At the r²SCAN+SOC level, SrCu2Ag3 (#160) shows a density of states within about 0.4 eV of the Fermi energy of 0.403 states/eV per atom.